{"compound": "nickel monoarsenide", "system": "(11-20) film, ~7 Å thick", "method": "DFT (PBEsol)", "work function φ [eV]": 4.97}
{"compound": "ZrTiSi2", "space_group": "Pmc21", "system": "(010) surface, 5.2 Å film", "method": "DFT (PBE)", "work function φ [eV]": 3.92}
{"compound": "TaMo3Se8", "space_group": "Cm", "system": "sheet, number of layers: 2", "method": "vdW-DF-C09", "work function φ [eV]": 5.53}
{"compound": "(1 1 0) B2 PdAl surface", "system": "film 12.9 angstroms in thickness", "method": "DFT (PBE)", "work function φ [eV]": 4.75}
{"compound": "(1 0 0) Ag2CuSn surface", "space_group": "Pmn21", "system": "film 6.9 angstroms in thickness", "method": "DFT-LDA", "work function φ [eV]": 4.85}
{"compound": "(1 1 0) Ta2ReRu surface", "space_group": "Fm-3m", "system": "film 9.0 angstroms in thickness", "method": "DFT (PBEsol)", "work function φ [eV]": 4.80}
{"compound": "(1 1 0) ScZrGa2 surface", "space_group": "Pmmm", "system": "film 4.8 angstroms in thickness", "method": "DFT (PBEsol)", "work function φ [eV]": 3.93}
{"compound": "(10-10) CrMnSe2 surface", "space_group": "P-3m1", "system": "film 6.6 angstroms in thickness", "method": "DFT (PBE)", "remark": "not the ground state", "work function φ [eV]": 4.63}
{"compound": "NbWTe2Se2", "system": "sheet", "method": "DFT (PBE)", "work function φ [eV]": 4.92}
{"compound": "(1 1 0) FeNi3B2 surface", "space_group": "Fmm2", "system": "film 7.2 angstroms in thickness", "method": "DFT (PBEsol)", "remark": "not the ground state", "work function φ [eV]": 4.75}
{"compound": "(11-20) ZnSiSb2 surface", "space_group": "R3m", "system": "film 6.4 angstroms in thickness", "method": "r2SCAN+SOC", "work function φ [eV]": 5.05}
{"compound": "(0 1 0) NbWMo surface", "space_group": "Fmm2", "system": "film 9.1 angstroms in thickness", "method": "DFT (PBEsol)", "work function φ [eV]": 4.64}
{"compound": "(0 0 1) CuAl4 surface", "space_group": "C2/m", "system": "film 11.9 angstroms in thickness", "method": "r2SCAN meta-GGA", "work function φ [eV]": 4.32}
{"compound": "(10-10) HfRe2 surface", "space_group": "P63/mmc", "system": "film 4.5 angstroms in thickness", "method": "r2SCAN meta-GGA", "work function φ [eV]": 4.13}
{"compound": "PtNiSiGe", "space_group": "P21", "system": "(001) surface, 14.1 Å film", "method": "DFT-LDA", "work function φ [eV]": 5.02}
{"compound": "(10-10) carborundum surface", "space_group": "P63/mmc", "system": "film 9.9 angstroms in thickness", "method": "DFT (PBE)", "work function φ [eV]": 5.99, "measured": "SiC (4H, P63mc): work function = 4.5 eV"}